1. tetragonal (P42/nmc) HfO2 with In on 6.25% of the cation sites and Ta on 6.25% of the cation sites, stress-free, one quasi-random Hf28In2Ta2O64 cell: HSE06 hybrid DFT (remark: not checked against measurements; the tetragonal cell is distorted, and is tetragonal only on average) computed VBM–CBM gap (counting any defect levels) 5.53 eV
2. tetragonal (P42/nmc) HfO2 doped with Sc on 6.25% of the cation sites, with compensating vacancies on 1.56% and uncompensated vacancies on 1.56% of the O sites, stress-free, one quasi-random Hf30Sc2O62 cell: HSE06 on r2SCAN+rVV10 geometries (remark: not checked against measurements; the tetragonal cell is distorted, and is tetragonal only on average) computed VBM–CBM gap (counting any defect levels) 2.23 eV
3. rutile cell of 8 TiO2 formula units in which silicon replaces 4 of the titanium atoms, one quasi-random cell, stress-free, space group Cm: DFT-LDA (remark: not checked against measurements) computed VBM–CBM gap 1.56 eV
4. ZnO, layered hexagonal, buckling suppressed by constraint, Be dopant on 50% of cation sites, stress-free, one quasi-random Zn24Be24O48 cell: r2SCAN meta-GGA (remark: the same calculation in HSE06 missed its lab check) computed VBM–CBM gap (counting any defect levels) 2.93 eV
5. tetragonal (P42/nmc) ZrO2 with La on 6.25% of the cation sites, Si on 3.12% of the cation sites and compensating vacancies on 1.56% of the O sites, stress-free, one quasi-random Zr29La2SiO63 cell: r2SCAN+rVV10 (remark: not checked against measurements) computed VBM–CBM gap (counting any defect levels) 4.46 eV
6. 180° polarization domain wall on (11-20) in wurtzite-structure BN, the armchair inversion boundary, at +2% biaxial strain across the polar axis: HSE06 on r2SCAN+rVV10 geometries (remark: not checked against measurements; small changes of the gap are unreliable) computed VBM–CBM gap (of a single domain, on the supercell's k-mesh) 6.63 eV, computed VBM–CBM gap (with the walls, on the supercell's k-mesh) 6.60 eV, valence band maximum referenced to the monodomain VBM -0.03 eV, ΔE_CBM (vs. single domain) -0.06 eV
7. Zn and Si co-doped wurtzite GaN (8.33% and 8.33% of cation sites, respectively), (0001) film at +2% biaxial strain, one quasi-random Ga40Zn4Si4N48 cell: HSE06 on r2SCAN+rVV10 geometries (remark: this method missed its lab check) computed VBM–CBM gap (counting any defect levels) 2.81 eV
8. an antiparallel bilayer of SnSe2 on HfSe2 in AbC AcB stacking, sites lettered from the bottom, anions in capitals, strained to a common lattice: r2SCAN+rVV10 (remark: not checked against measurements) computed VBM–CBM gap 0.77 eV
9. polar orthorhombic (Pca21) Hf0.5Zr0.5O2, (001) film at -2% biaxial strain, one quasi-random Hf16Zr16O64 cell, uniform polarization reversal through the tetragonal structure: HSE06 on r2SCAN+rVV10 geometries computed VBM–CBM gap (at the transition state) 6.01 eV
10. B and La co-doped wurtzite AlN (12.5% and 12.5% of cation sites, respectively), stress-free, one quasi-random Al36B6La6N48 cell: r2SCAN+rVV10 (remark: the same calculation in HSE06 missed its lab check) computed VBM–CBM gap (counting any defect levels) 2.75 eV
11. Zn and Zr co-doped wurtzite AlN (16.7% and 16.7% of cation sites, respectively), stress-free, one quasi-random Al32Zn8Zr8N48 cell: HSE06 on r2SCAN+rVV10 geometries (remark: this method missed its lab check) computed VBM–CBM gap (counting any defect levels) 2.98 eV
12. tetragonal P42/nmc ZrO2 with Be substituting 3.12% of the cation sites and charge-compensating vacancies on 1.56% of the O sites, clamped to the polar phase's (111) plane at -2% biaxial strain, in its own lowest orientation, one quasi-random Zr31BeO63 cell: HSE06 on r2SCAN+rVV10 geometries (remark: not checked against measurements) computed VBM–CBM gap (counting any defect levels) 5.69 eV